Crystal; Space group; System; Functional; Remark; Result
AgCu5Sn2; Pm, No. 6; (010) biaxial strain, ε_∥ = +2%, ε_⊥ = 0; PBEsol; doubtful; N(E) within ~0.2 eV of E_F 0.288 states/eV per atom
InGa2Al3As6; P31m, No. 157; -; MACE-MPA-0 (machine-learned potential); -; volume 24.5 Å^3/atom